First-principles data

a-Hf0.5Zr0.5O2 on a-SiO2, Hf atom (bonded to 6 O at 1.96 to 2.62 Å; 4.6 Å from the defect's centre; 1.7 Å into the amorphous Hf0.5Zr0.5O2 from the interface) at interstitial H (charge +1; 1.7 Å into the amorphous SiO2 from the interface) in a stack
functional: HSE06 ΔSCF
remark: atoms' shifts narrowly missed their lab check; one small model of the interface; the frozen core made Hf's shifts 21% too large in test molecules
defect-induced shift in the Hf 4f binding energy of the same atom: 0.32 eV

aqueous cleavage of the Si-O bond of Si(CH3)3-OH (a cluster model of a low-k organosilicate) by OH⁻, extra explicit waters: 3, etchant: 1 M, mechanism: associative
functional: ωB97M-V/C-PCM//B3LYP-D4
remark: this method missed its lab check
Gibbs free energy of the reactant complex relative to the separated reactants at 25 °C: 6.2 kJ/mol
activation free energy from the separated reactants to the first transition state (Si–O bond formation) at 25 °C: 71.7 kJ/mol
G(adduct intermediate) − G(separated reactants) at 25 °C: 63.9 kJ/mol
ΔG of TS2 vs. separated reactants (Si–O cleavage, 25 °C): 74.8 kJ/mol
ΔG(separated reactants → product complex) at 25 °C: 6.3 kJ/mol

Cu (copper) [No. 225], cleavage fracture on a (100) plane decorated with Mo_Cu substitutional defects, Mo at the cleaved surface after relaxation, Mo areal density 3.92 nm⁻², i.e. 1 per 4 in-plane primitive cells, uncharged cell, interlayer spacing 1.79 Å at the cut
functional: DFT (r2SCAN)
net Bader charge of molybdenum: 0.50 e
minimum Mo-Cu distance: 2.543 Å
z(Mo) − z(topmost host atom): 0.21 Å
atomic magnetic moment of molybdenum: 2.05 μ_B

Hf on In's site near the interface of amorphous HfO2 on amorphous In3GaZn2O8, 0.8 Å into the amorphous In3GaZn2O8 from interface 2, at a site bonded to 6 O
functional: hybrid DFT (HSE06)
remark: one site in one model
total spin magnetization in charge state +1: 0.00 μ_B
length of the shortest bond formed by the Hf atom, with O, charge state +1: 2.045 Å
net atomic charge on the Hf atom from IAO population analysis, charge state +1: 1.61 e

zinc-blende ZnS [No. 216], S-on-Zn antisite defect (SZn), charge +2, atom: S with 3 S at 1.99 to 2.45 Å, part of the defect
functional: DFT (r2SCAN)
ground-state Bader charge of S: 0.08 e
defect-induced change in the Bader charge on sulfur: 1.02 e

the gas-phase dissociative electron attachment e⁻ + TaCl4(OSiH3) → TaCl3(OSiH3)⁻ + Cl
functional: CCSD(T)//ωB97X-D3(BJ)
remark: not checked against measurements
minimum energy thermochemically required for the reaction at 0 K: 2.00 eV

C (carbon) [No. 227], Si–C defect pair (Si_{C}–C_{i}), charge +1, spin 1/2, about Cs symmetry, nucleus: C with 3 C at 1.40 to 1.49 Å and 1 Si at 1.78 Å, 2.12 Å from the atom with the most spin
functional: DD-PBE0 on HSE06 geometries
¹³C Fermi contact term a: 94.5 MHz
¹³C anisotropic hyperfine parameter b (A∥ = a + 2b): 11.6 MHz
∫(ρ↑ − ρ↓) dV over the atom's Voronoi cell: 0.094 electrons

HCO* → CH* + O* on Hf/N-terminated HfN(100)
functional: harmonic transition-state theory on RPBE//rev-vdW-DF2
lg(k_fwd/s⁻¹) at 200 °C: -2.1
lg(k_fwd/s⁻¹) at 300 °C: 0.5
lg(k_fwd/s⁻¹) at 400 °C: 2.3
base-10 logarithm of the per-site reverse rate constant in s⁻¹ at 300 °C and unit coverages: -0.4

4H-SiC [P63mc], vanadium (V, which isn't a vacancy) on Si's site next to interstitial H, 4H polytype, charge -1, spin 1/2, on the hexagonal site of Si, about Cs symmetry, nucleus: Si with 4 C at 1.87 to 1.92 Å and 1 H at 1.92 Å, 2.98 Å from the atom with the most spin, mean of 2 alike
functional: hybrid DFT (HSE06)
remark: a mean over unlike nuclei or directions; the isotropic part lacks core polarization
smallest-magnitude principal value of the ²⁹Si hyperfine tensor: -24.2 MHz
²⁹Si principal hyperfine coupling constant (intermediate in magnitude): -24.5 MHz
silicon-29 hyperfine interaction along the principal axis of strongest coupling: -28.7 MHz

one Hf atom on free-standing monolayer 1H-WSe2 with two neighbouring empty Se columns, where it lands, in a periodic sheet of 77 atoms
functional: r2SCAN+rVV10
top filled electronic level, measured from the vacuum level on the side where the atom sits: -4.89 eV
E_LUMO vs. vacuum level on the side with the atom: -4.14 eV

As monovacancy near the interface of Al2O3-capped, Ga-terminated GaAs(001), 1.7 Å into the GaAs from interface 1, the upper cation-terminated (001) face of GaAs against Al2O3, site bonded to 4 Ga
functional: HISS
remark: one site in one model; the defect moves or rebonds away from this site; includes a wider rearrangement of the stack; a lower state of another sort isn't counted; not converged with the cell's size; the same calculation in HSE06 missed its lab check
ε(+1/-1) − E_VBM, GaAs: 1.12 eV

clean Ti(0001), O atom (in C4MoO4; bonded to C, and to 3 Ti of the surface; one of 3 alike) of reacted Mo(CO)6 (split into C4MoO4 (on Ti), C (on Ti), O (on Ti) and CO (on Ti)), 0.84 nm⁻² coverage
functional: r2SCAN ΔSCF on r2SCAN+rVV10 geometries
remark: its lab check passed, but had no case like this; other products may be lower
O 1s core-level binding energy (CLBE, Fermi-level reference, aligned to one measured peak): 532.10 eV

amorphous In2O3, In atom (bonded to 5 O; 3.70 Å from the defect) at interstitial H (charge +1; as a hydroxyl; nearest metals In at 2.4 Å, In at 2.7 Å, In at 2.8 Å, In at 2.9 Å and In at 3.7 Å)
functional: DFT (r2SCAN)
remark: such values missed their lab check, which had only other elements; a learned potential made the glass
¹¹⁵In NMR quadrupolar coupling parameter C_Q: -123 MHz
electric field gradient asymmetry parameter: 0.88

amorphous oxide of In and Zn in the atomic ratio 5:1, In atom (with a share of the trapped electrons; neighbours O at 2.02, 2.16 and 2.29 Å; nearest metal In at 2.89 Å; 2.79 Å from the defect) at interstitial H (charge -1; as a hydroxyl; nearest metals Zn at 2.6 Å, In at 2.6 Å, In at 2.7 Å, In at 2.8 Å and In at 2.8 Å)
functional: LAK ΔSCF on r2SCAN geometries
remark: not checked against measurements; a learned potential made the glass; it may ionize in a larger cell; metals trap two of the electrons, and in HSE06 such forms are almost never as stable as charge +1; includes a lasting rearrangement of the glass; without the cell's charged background, about 0.2 eV higher per unit of positive charge
ΔBE(In 3d) relative to the In mean in the defect-free film: -0.31 eV

monoclinic zirconia [No. 14], Cl–Ga defect pair (ClO–GaZr), charge -1, spin 1/2, on the O site with 3 Zr at a mean 2.09 Å, about C1 symmetry, nucleus: Zr with 6 O at 2.12 to 2.29 Å and 1 Cl at 2.51 Å, with the most spin
functional: hybrid DFT (HSE06)
remark: hardly checked against measurements for such a metal; this charge is never the stable one; much of the isotropic part may be the PAW potential's error; the isotropic part is numerically unsure by about 3 MHz; the orbital term is left out, and may be large; the isotropic part lacks core polarization
⁹¹Zr Fermi contact term A_iso: 59.3 MHz

β-Si3N4(0001) with 6.0 F and 6.0 NH per nm², N atom (in C2H6N; bonded to 2 C, and to Si of the surface) of reacted Zr(NMe2)4 (split into C6H18FN3Zr (with F from the slab, with no bond to the surface) and C2H6N (on Si)), 0.67 nm⁻² coverage
functional: r2SCAN on r2SCAN+rVV10 geometries
remark: other products may be lower
ground-state Bader charge of N: -1.58 e
net Bader charge of the core-ionized nitrogen atom, core-hole charge included: -1.34 e
ΔN_Bader of the adsorbate (core-hole state minus ground state, overestimates charge transfer): 0.18

rutile titanium dioxide, Mo-on-Ti substitution (MoTi), net magnetization 0 μB (q = +2), 1 μB (q = +1)
functional: DD-r2SCAN
remark: depends on the cell's size
trap level Et − Ev (1+/2+): 2.24 eV
trap depth Ec − Et (1+/2+): 1.24 eV

the reaction HF* → F* + H* on Si-terminated ZrSi2(021) (axes c < a < b)
functional: RPBE//rev-vdW-DF2
remark: not checked against measurements
surface reaction energy ΔE, each adsorbate in its own cell: -1.47 eV

bilayer of GaSe-type In2SSe (S-In-In-Se from the bottom) sliding from AbbA BccB to AbbA CaaC stacking, atomic planes listed from the bottom, A/B/C for anions and a/b/c for cations
functional: r2SCAN+rVV10
remark: not checked against measurements
magnitude of the electrostatic potential step across a lone GaSe-type In2SSe layer on this lattice: 0.173 V
change in the potential step ΔV = V(vacuum above) − V(vacuum below): -22.1 mV
switchable 2D polarisation (half the magnitude of the change in vertical dipole per unit area): 0.098 pC/m
interlayer binding energy (in AbbA BccB stacking): 14.98 meV/Å²
sliding barrier (out of AbbA BccB stacking): 19.40 meV per unit cell
sliding barrier per area (out of AbbA BccB stacking): 1.451 meV/Å²

the reaction CH3CH(CH3)NH* → CH3CH(CH3)N* + H* on Al-terminated NiAl(100)
functional: rev-vdW-DF2
N–H distance in the transition state, breaking bond: 1.62 Å
ν_imag of the transition state (magnitude, slab frozen): 1293 cm⁻¹
q_ads(TS), net Bader charge: -1.84 e
zero-point vibrational energy correction to the forward reaction barrier: -0.23 eV

bixbyite scandium oxide, Al–Zr defect pair (AlSc–ZrSc), lowest-energy configuration for each charge state
functional: DD-r2SCAN
remark: not checked against measurements
Ω_rel for q = -1 with EF at the valence-band maximum: -2.6 Å^3
trace of the relaxation volume tensor for q = -1, EF at the CBM: -3.9 Å^3
lower bound over defect orientations of the formation energy change per unit tensile biaxial strain in the (001) plane, charge -1, Fermi level at VBM: 27 meV/%
largest (most positive) strain derivative of the formation energy among defect orientations, (001) biaxial tension, charge state -1, Fermi level at the valence band maximum: 44 meV/%
minimum ∂E_form/∂ε over orientations, uniaxial tension along [110] with lateral relaxation, charge state -1, Fermi level at Ev: -15 meV/%
upper limit over orientations of the formation energy vs. tensile strain slope, uniaxial stress along [110], charge -1, Fermi energy at the valence band edge: 35 meV/%

SiH2I2 on IrSi(011) (axes b < a < c), Si termination, precovered with 8.9 Cl per nm², supercell area of 1.57 nm²
functional: optB88-vdW//rev-vdW-DF2
remark: the same calculation in rev-vdW-DF2 missed its lab check on clean surfaces; it may split as it lands; an adsorbed state may be short-lived; it binds differently on the clean surface
change in adsorbate binding energy from the clean surface (positive = weakened, negative = strengthened): 0.21 eV

amorphous-phase Mo30Si45C25, amorphized by a melt-quench cycle
functional: r2SCAN on PBEsol geometries
remark: some light atoms bonded to each other; a learned potential made the glass
electronic DOS N(εF) per atom: 0.35 states/(eV atom)

zinc-blende gallium phosphide, Ti-on-Ga substitution (TiGa), charge 0, spin 1/2, about D2 symmetry, nucleus: Ga with 4 P at 2.36 Å, 3.87 Å from the atom with the most spin, mean of 4 alike
functional: PBEsol on HSE06 geometries
remark: another electronic state than HSE06's; the isotropic part lacks core polarization
isotropic hf interaction constant a of ⁶⁹Ga: 1.52 MHz
axial hyperfine coupling constant b of ⁶⁹Ga (with A∥ = a + 2b): -0.55 MHz

rearranged fluorinated hex-La2O3(0001) carrying F and 6.7 adsorbed HF per nm², 1.20 nm² supercell
functional: r2SCAN+rVV10
remark: a rebuilt layer, which a real surface needn't reach
valence-band maximum (VBM) of the upper half-slab on the absolute vacuum scale: -6.22 eV
local LUMO energy in the slab's upper half (vacuum level as zero): -1.04 eV

bare Ru(0001), band of the C-H stretch of CH3 bonded to C (the lower in wavenumber of 2 such; one mode per cell) at the reacting site after the step AlMe2(OiPr) → AlMe(OiPr)* + Me*, 1.0 nm² cell
functional: DFT (PBEsol)
remark: such values missed their lab check in r2SCAN+rVV10; the product may have lower forms
band position (harmonic approximation): 2780 cm⁻¹

ordered Mg0.125Zn0.875Se [No. 216], K interstitial (K_{i}), ordered structure, atoms exchanged with the bulk elements
functional: r2SCAN with HSE06 band edges
remark: a lower state may be missing; not checked against measurements
midgap formation energy: 1.07 eV
most stable charge state with the Fermi level at midgap: 1 e

gaseous LaH(OEt)2, name: diethoxohydridolanthanum
functional: r2SCAN-D4//ωB97X-D3(BJ)
remark: not checked against measurements
vertical ionisation energy (VIE): 7.66 eV
adiabatic IP (cation undergoes rearrangement): 6.70 eV
vertical electron affinity EA_v: 0.53 eV
adiabatic electron affinity EA_ad: 0.59 eV
vertical detachment energy of the anion: 0.68 eV

aqueous conversion of [Ru(C3H3O4)(H2O)4]⁺ (octahedral, singlet, ligand bound by 2 carboxyl O, protonated at carboxyl O) to [Ru(C3H3O4)(H2O)5]⁺ (octahedral, singlet, ligand bound by 1 carboxyl O, protonated at carboxyl O), balanced by liquid water; ligand, in any protonation state: malonate
functional: LC-ωPBE-D3(BJ)/SMD//B3LYP-D4 with no outer waters
remark: not checked against measurements
ΔG° at 25 °C: 9.0 kJ/mol

gaseous ScCl2(NCO), name: dichloro(isocyanato)scandium
functional: binary-encounter-Bethe (BEB) theory on G0W0 levels//ωB97X-D3(BJ)
remark: not checked against measurements
total cross section for ionization by electron impact at 100 eV: 14.3 Å²
total cross section for ionization by electron impact at 200 eV: 11.5 Å²
total cross section for ionization by electron impact at 500 eV: 6.85 Å²
total cross section for ionization by electron impact at 1000 eV: 4.17 Å²

homogeneous gas reaction Si(CH3)4 + NH2 → Si(CH2)(CH3)3 + NH3 (abstraction route)
functional: transition-state theory with Eckart tunneling on r2SCAN-D4//ωB97X-D3(BJ)
common logarithm of the high-pressure limiting rate coefficient in cm³ molecule⁻¹ s⁻¹ at 100 °C: -13.5
common logarithm of the high-pressure limiting rate coefficient in cm³ molecule⁻¹ s⁻¹ at 200 °C: -13.3
common logarithm of the high-pressure limiting rate coefficient in cm³ molecule⁻¹ s⁻¹ at 300 °C: -13.2
common logarithm of the high-pressure limiting rate coefficient in cm³ molecule⁻¹ s⁻¹ at 400 °C: -13.0

amorphous phase of In-Ga-Zn-O with 3:1:1 cation stoichiometry, In atom (bonded to 6 O at 2.05 to 2.36 Å), non-defective cell, melt-quench realization 7
functional: HSE06 on r2SCAN geometries
remark: such values missed their lab check, which had only other elements; a learned potential made the glass
¹¹⁵In NMR quadrupolar coupling parameter C_Q: 301 MHz